PET-OMat-S (machine-learned potential) predicts that Bi2NdLa (R-3m, no. 166) (+3% isotropic strain within the (0001) plane) has an E_strained − E_unstrained of 10.84 meV atom⁻¹ and an average in-plane normal stress (+ tensile, − compressive) of 1.643 GPa. SevenNet-l3i5 (machine-learned potential) gives cubic perovskite TiBaO3 (ε_[110] = -1.6%, uniaxial) an E_strained − E_unstrained of 2.728 meV atom⁻¹ and an axial stress under uniaxial loading (tensile positive) of -4.188 GPa. LDA predicts that ordered In0.5Ga0.5As (Cm, no. 8) (ε_[010] = -0.8%, uniaxial) has an E_strained − E_unstrained of 0.458 meV atom⁻¹ and an axial stress under uniaxial loading (tensile positive) of -0.751 GPa. LDA gives PbCu2O2 (C2/c, no. 15) (-1.5% isotropic strain within the (010) plane) an E_strained − E_unstrained of 1.876 meV atom⁻¹ and an average in-plane normal stress (+ tensile, − compressive) of -1.448 GPa. PBEsol gives a sheet of C (-1.5% biaxial strain in its plane) an E_strained − E_unstrained of 16.33 meV atom⁻¹ and a mean normal membrane stress (tension positive) of -6.803 N/m. PBEsol gives NaGe5 (P-421m, no. 113) (ε_[110] = -1%, uniaxial) (remark: doubtful) an E_strained − E_unstrained of 0.918 meV atom⁻¹. PET-MAD-S 1.6 (machine-learned potential) gives AlIn5N6 (P3m1, no. 156) (-0.75% isotropic strain within the (0001) plane) an E_strained − E_unstrained of 1.406 meV atom⁻¹ and an average in-plane normal stress (+ tensile, − compressive) of -2.072 GPa. MACE-MPA-0 (machine-learned potential) gives B1 AlN (-2% isotropic strain within the (111) plane) an E_strained − E_unstrained of 15.11 meV atom⁻¹ and an average in-plane normal stress (+ tensile, − compressive) of -15.31 GPa. MACE-MPA-0 (machine-learned potential) gives ordered Cd0.2Zn0.8S (R3m, no. 160) (-2.4% isotropic strain within the (10-10) plane) an E_strained − E_unstrained of 8.925 meV atom⁻¹ and an average in-plane normal stress (+ tensile, − compressive) of -2.820 GPa. PBEsol predicts that wurtzite Si0.5Ge0.5 (+1.2% isotropic strain within the (11-20) plane) has an E_strained − E_unstrained of 3.598 meV atom⁻¹ and an average in-plane normal stress (+ tensile, − compressive) of 2.214 GPa. PBEsol predicts that kesterite-type ZnCu2GeTe4 (-1.6% isotropic strain within the (001) plane) has an E_strained − E_unstrained of 3.082 meV atom⁻¹ and an average in-plane normal stress (+ tensile, − compressive) of -1.173 GPa. PBE+D3(BJ) gives zinc-blende InP (F-43m, no. 216) (ε_biax = +3% in the (001) plane, all other strains zero) an E_strained − E_unstrained of 19.24 meV atom⁻¹ and an average in-plane normal stress (+ tensile, − compressive) of 3.733 GPa. PBEsol predicts that ordered Hf0.25Zr0.75O2 (C2/m, no. 12) (ε_[010] = -3%, uniaxial) has an E_strained − E_unstrained of 13.87 meV atom⁻¹ and an axial stress under uniaxial loading (tensile positive) of -11.65 GPa. PET-OMat-S (machine-learned potential) predicts that Ru5Si3 (Pbam, no. 55) (+0.8% isotropic strain within the (001) plane) has an E_strained − E_unstrained of 1.680 meV atom⁻¹ and an average in-plane normal stress (+ tensile, − compressive) of 2.487 GPa. SevenNet-0 (machine-learned potential) gives TiSnBa2O6 (P4/mmm, no. 123) (ε_biax = +3% in the (110) plane, all other strains zero) an E_strained − E_unstrained of 25.45 meV atom⁻¹ and an average in-plane normal stress (+ tensile, − compressive) of 9.118 GPa. GFN1-xTB (tight binding) predicts that ordered PbSe0.4Te0.6 (C2/m, no. 12) (+0.5% isotropic strain within the (001) plane) has an E_strained − E_unstrained of 0.842 meV atom⁻¹ and an average in-plane normal stress (+ tensile, − compressive) of 0.941 GPa. PBE predicts that a 2D sheet of SnO2 (in-plane uniaxial ε = +2%, ⊥ shortest lattice translation, other dimensions kept constant) has an E_strained − E_unstrained of 4.423 meV atom⁻¹ and a uniaxial stress (tension positive) of 2.477 N/m. PET-OMat-S (machine-learned potential) predicts that Cu3CdO4 (Pm, no. 6) (+2.4% isotropic strain within the (001) plane) has an E_strained − E_unstrained of 4.700 meV atom⁻¹ and an average in-plane normal stress (+ tensile, − compressive) of 2.524 GPa. MACE-MPA-0 (machine-learned potential) predicts that CuCs2F6 (Fm-3m, no. 225) (uniaxial [111] strain of -3%, laterally clamped) has an E_strained − E_unstrained of 1.537 meV atom⁻¹ and an axial stress under uniaxial loading (tensile positive) of -0.601 GPa. PBE+D3(BJ) gives WMoS2Te2 (P-6m2) (-0.5% uniaxial strain along [0001]) an E_strained − E_unstrained of 0.151 meV atom⁻¹ and an axial stress under uniaxial loading (tensile positive) of -0.364 GPa. PET-MAD-S 1.6 (machine-learned potential) predicts that cubic LaAlO3 (Pm-3m) (-1% biaxial strain in the (001) plane) has an E_strained − E_unstrained of 2.624 meV atom⁻¹ and an average in-plane normal stress (+ tensile, − compressive) of -4.003 GPa. PET-MAD-S 1.6 (machine-learned potential) predicts that D023 Al3Zr (+4.5% isotropic strain within the (001) plane) has an E_strained − E_unstrained of 44.52 meV atom⁻¹ and an average in-plane normal stress (+ tensile, − compressive) of 8.663 GPa. PET-MAD-S 1.6+D3(BJ) (machine-learned potential) gives Zn2PBr (R3m) (-1% biaxial strain in the (0001) plane) an E_strained − E_unstrained of 2.240 meV atom⁻¹ and an average in-plane normal stress (+ tensile, − compressive) of -1.537 GPa. MACE-MPA-0+D3(BJ) (machine-learned potential) predicts that NbS2Cl2 (C2/m) (-2.4% uniaxial strain along [001]) has an E_strained − E_unstrained of 1.811 meV atom⁻¹ and an axial stress under uniaxial loading (tensile positive) of -1.178 GPa. PW91 predicts that wurtzite ZnO (+0.75% isotropic strain within the (0001) plane) has an E_strained − E_unstrained of 0.782 meV atom⁻¹ and an average in-plane normal stress (+ tensile, − compressive) of 1.497 GPa. PBE+D3(BJ) gives BaLiP (P-62m, no. 189) (+2.4% isotropic strain within the (0001) plane) an E_strained − E_unstrained of 5.520 meV atom⁻¹ and an average in-plane normal stress (+ tensile, − compressive) of 1.411 GPa. PET-MAD-S 1.6 (machine-learned potential) predicts that SnAuIn3 (Cm, no. 8) (-1.2% isotropic strain within the (001) plane) has an E_strained − E_unstrained of 1.619 meV atom⁻¹ and an average in-plane normal stress (+ tensile, − compressive) of -0.833 GPa. LDA predicts that rutile TiO2 (P42/mnm) (-0.75% biaxial strain in the (100) plane) has an E_strained − E_unstrained of 1.030 meV atom⁻¹ and an average in-plane normal stress (+ tensile, − compressive) of -2.186 GPa. r2SCAN gives Zn2SiO4-II (+1.5% isotropic strain within the (001) plane) an E_strained − E_unstrained of 2.216 meV atom⁻¹ and an average in-plane normal stress (+ tensile, − compressive) of 2.231 GPa. MACE-MPA-0 (machine-learned potential) predicts that Mg6O5S (P2/m) (-0.75% uniaxial strain along [010]) has an E_strained − E_unstrained of 0.390 meV atom⁻¹ and an axial stress under uniaxial loading (tensile positive) of -1.538 GPa. PET-OMAD-S (machine-learned potential) predicts that a 2D sheet of WNbS4 (-1% in-plane uniaxial strain perpendicular to the shortest lattice vector) has an E_strained − E_unstrained of 0.893 meV atom⁻¹ and a uniaxial stress (tension positive) of -0.954 N/m. AM05 gives IrSb3 (Im-3, no. 204) (uniaxial [111] strain of -2.4%, laterally clamped) an E_strained − E_unstrained of 8.555 meV atom⁻¹ and an axial stress under uniaxial loading (tensile positive) of -4.630 GPa.